Computed values

Calculations on MnRhPtIn (F-43m, no. 216) with rSCAN yield a density of states within about 0.2 eV of the Fermi level of 0.309 states/eV per atom, a mean Fermi velocity of 7.000 10⁵ m/s, a spin polarisation near the Fermi level of 26.61 % and a largest spin moment on one atom of 4.069 μB. With r²SCAN, we obtain for PbZnSn2Sb4 (I-4, no. 82) (under 4.5 GPa) a density of states within about 0.2 eV of the Fermi level of 0.457 states/eV per atom. With LDA, we obtain for TiNbC2 (R-3m) a density of states within about 0.2 eV of the Fermi level of 0.307 states/eV per atom and a mean Fermi velocity of 6.231 10⁵ m/s. Calculations on ordered Hf0.5Ti0.5Se2 (P2/m, no. 10) with optB88-vdW yield a density of states within about 0.2 eV of the Fermi level of 0.204 states/eV per atom.